DFT results

According to DFT-PBEsol, indium aluminum gallium nitride (In$_9$AlGa$_2$N$_{12}$) (P31m) has an energy of mixing from In3AlN4 and In3GaN4 in the P3m1 structure of -0.424 meV/atom.